First-principles data

With r2SCAN meta-GGA, we obtain for LaZn3Si [Fmm2] a volume of 19 Å³ per atom.
With r2SCAN meta-GGA, we obtain for Ti6HfNb2In3 [Cmmm] a volume of 19 Å³ per atom.
With DFT (PBEsol), we obtain for Pd3Ge [I4/mcm] a volume of 15 Å³ per atom.
Calculations on ZnCd2HgS3Se [Pm] with Stillinger-Weber (force field) yield a volume of 24 Å³ per atom.
With EAM (force field), we obtain for WPt5 [P-62m] a volume of 16 Å³ per atom.
Calculations on Cu2MgCl4 [P-42m] with r2SCAN+D3(BJ) yield a volume of 21 Å³ per atom.
Calculations on Y2LuGaO [P4/mmm] (at 15 GPa) with r2SCAN+rVV10 yield a volume of 18 Å³ per atom.
Calculations on Si3Ge2Sn [P3m1] (-2.4% uniaxial strain along [0001]) with GFN1-xTB (tight binding) yield a volume of 24 Å³ per atom.